Computed values

Compound	Space group	System	Functional	Remark	Result
elementary step CHNH2* → CNH2* + H* at the Ni/Si-terminated (111) surface of NiSi	-	-	optB88-vdW//rev-vdW-DF2	the same calculation in rev-vdW-DF2 missed its lab check	transition-state energy relative to the adsorbed reactant 1.31 eV
alpha-quartz SiO2	P3221	Al on Si's site next to C on Si's site, charge -1, C1 symmetry, local vibrational mode: the 2nd highest of 5, in a phonon gap	DFT-r2SCAN	its lab check passed, but had no case like this	harmonic isotope shift ν(¹³C) − ν(¹²C) for substitution of the defect C atom -4.3 cm-1; ¹⁶O → ¹⁸O isotope shift of the harmonic frequency for an O atom 1.43 Å from the defect C atom -9.5 cm-1